Within r2SCAN, Ga at the Hf position paired with N at the O position in HfZrO$_{4}$ (Pc) (C1-symmetry defect of charge +3 at a 3-fold coordinated oxygen site, polar orthorhombic structure with alternating (001) layers of hafnium and zirconium) (remark: further local modes may be missing) is found to have a shortest N–O bond length at the defect of 1.308 Å and a net spin magnetic moment of 1 μ_B.